Calculations on P-site S in the core of the 30° P-core Shockley partial in indium(III) phosphide (InP) (F-43m, #216) (Burgers vector 1/6⟨112⟩, line along ⟨110⟩, glide plane (111), core structure: glide set, with its core atoms paired along the line, one defect per 16.7 Å of line) with r²SCAN yield a d_NN(S), bulk, q = +1 of 2.65 Å and a q_Löwdin(S), bulk, defect charge +1 of -0.28 e.
Calculations on S interstitial at the 1/2⟨111⟩ screw dislocation in tantalum metal (Ta) (Im-3m, #229) (Burgers vector 1/2⟨111⟩, line along ⟨111⟩, one defect per 8.5 Å of line) with PBEsol yield a d_NN(S) in the bulk of 2.22 Å and a q_Löwdin(S), bulk of 0.30 e.